## low-density non-crystalline InGaZnO₄ (mass density 5.24 g/cm³), In atom (neighbours O at 2.03, 2.12, 2.17 and 2.32 Å; nearest metal Zn at 2.96 Å; 1.89 Å from the defect) with the most spin in its sphere at an O vacancy (charge +1; the missing O was bonded to 1 In and 3 Zn; nearest metals In at 1.9 Å, Zn at 2.3 Å, Zn at 2.3 Å, Zn at 2.5 Å and Ga at 3.8 Å)
DFT-r2SCAN results
remark: not checked against measurements; a learned potential made the glass; this method's Ga and In couplings were 30 to 70% too small in two measured radicals; the isotropic part lacks core polarization; this form is never the stable one in HSE06
¹¹⁵In Fermi contact hyperfine coupling: 3125 MHz
principal value of A(¹¹⁵In) with the smallest magnitude: 3052 MHz
principal ¹¹⁵In hyperfine coupling constant of intermediate magnitude: 3056 MHz
strongest principal hyperfine coupling to the indium-115 nucleus: 3266 MHz